First-principles data

HfSrF6 in R-3m; rev-vdW-DF2; m_e*: 0.60 m_e
Sn3SeS5 in R3; HSE06+D3(BJ); m_e*: 0.36 m_e